First-principles data

Task: estimate the HSE06 result for a Si3≡Si• dangling bond near the HfO2/Si(001) interface (0.7 Å into the Si from interface 2, the lower (001) face of Si against HfO2, total charge 0, reaction: Si-H + H2O → Si-OH + H2) (remark: one path at one site in one model; an end point may not be fully relaxed; the path dips below its end; not checked against measurements).
Answer: energy of the final configuration relative to an isolated uncharged passivated centre and one H2O molecule in vacuum -1.20 eV

Task: estimate the RPBE result for a near-interface Si dangling bond with three O back-bonds at SiO2/Si-strained Si0.5Ge0.5(001) (3.6 Å into the amorphous SiO2 from interface 2, total charge 0, reaction: Si-F + H2O → Si-OH + HF) (remark: one path at one site in one model; the products have a lower arrangement; not checked against measurements).
Answer: energy of the final configuration relative to an isolated uncharged passivated centre and one H2O molecule in vacuum 1.10 eV